At the LDA level, a neutral vacancy on the Sn sublattice (V<sub>Sn</sub>) in ordered Si<sub>0.5</sub>Ge<sub>0.25</sub>Sn<sub>0.25</sub> (space group Pmm2, No. 25) (in-plane biaxial strain of +1.5%, (001)-oriented ({001} in the tetragonal setting), supercell size 32 atoms, elemental reference states) (remark: doubtful: it includes the strain energy of another functional's geometry) shows a ΔE<sub>f</sub> of 2.85 eV.